formula & symmetry & method & compression modulus [GPa] \\
\hline
ordered Cd$_{0.2}$Hg$_{0.8}$Se$_{0.4}$S$_{0.2}$Te$_{0.4}$ & Cm & Stillinger-Weber (force field) & 50 \\
NbTiSi4 & Amm2 & PET-OMat-S (machine-learned potential) & 144 \\
Cd2Hg3Te5 & I-4m2 & Stillinger-Weber (force field) & 42 \\
TiRhAl$_2$ & P4/mmm & r2SCAN meta-GGA & 152 \\
Cu$_2$InBS$_4$ & I$\bar{4}$ & PET-OMAD-S (machine-learned potential) & 92 \\
ordered Ag$_2$Si$_{0.5}$Ge$_{0.5}$Te$_3$ & Cm & DFT (PBEsol) & 49 \\
Ag$_2$GeCdCl$_6$ & R3 & DFT (PBEsol) & 49 \\
ordered Mg$_{0.25}$Zn$_{0.75}$Se & Pm & DFT (PBEsol) & 60 \\
Ag$_2$Te$_2$S & C2/m & DFT (PBEsol) & 56 \\
copper(I) tetrabromoaluminate (CuAlBr$_4$) & I$\bar{4}$ & PET-OMAD-S+D3(BJ) (machine-learned potential) & 18 \\
Y$_2$ZrC$_2$N & C2/m & DFT (PBEsol) & 173 \\
ordered MgSi$_{0.5}$Ge$_{0.5}$O$_3$ & R3 & DFT-LDA & 204 \\
ordered Mg$_{0.5}$Hg$_{0.25}$Zn$_{0.25}$Te & P3m1 & PET-OMat-S (machine-learned potential) & 35 \\
Li$_5$Ni & P$\bar{6}$2m & DFT (PBEsol) & 26 \\
MgCuN & P4$_2$/mmc & DFT (PBEsol) & 124 \\
LiCuSc2Te4 & I-42m & SevenNet-0 (machine-learned potential) & 35 \\